DFT results

Calculations on a neutral O vacancy in AgPaO3 (space group Pnma) (O-rich) with r2SCAN meta-GGA yield an E_form of 4.4 eV.
With r2SCAN+U+rVV10, we obtain for Co2TaAsO6 (space group R-3) a formation energy of -1.9 eV per atom.
With r2SCAN meta-GGA, we obtain for the (110) surface of Mg2ZnTe3 (space group Cmc21) an ionization potential (IP) of 6.0 eV.
With derived from a search for surface states (r2SCAN), we obtain for CaMg2As2 (space group P-3m1) a fraction of the bulk semilocal band gap retained at the surface of 100 %.
Calculations on L21 ScAu2In with r2SCAN meta-GGA yield an incompressibility of 117 GPa.
With r2SCAN meta-GGA, we obtain for the (01-18) surface of K7La5H2O10 (space group P-3m1) an ionization potential (IP) of 3.6 eV.
With DFT-LDA, we obtain for alpha-quartz GeO2 a ρ of 4.48 g cm⁻³ and a formation energy with respect to competing phases of 143 meV/atom. Experimentally, it has a density of 4.2797 g/cm³ (α-quartz type, 299 K, X-ray density).
With HSE06+D3, we obtain for Zn2SnSiAs4 (space group I-42m) a calculated band gap of 0.9 eV.